DFT results

LaMoO4 in Cmcm by r2SCAN+U => average vibrational frequency of the lanthanum atoms 126 cm⁻¹, average vibrational frequency of the molybdenum atoms 265 cm⁻¹, average vibrational frequency of the oxygen atoms 405 cm⁻¹
CaSeO4 in I41/a by r2SCAN meta-GGA => average vibrational frequency of the calcium atoms 197 cm⁻¹, average vibrational frequency of the selenium atoms 342 cm⁻¹, average vibrational frequency of the oxygen atoms 461 cm⁻¹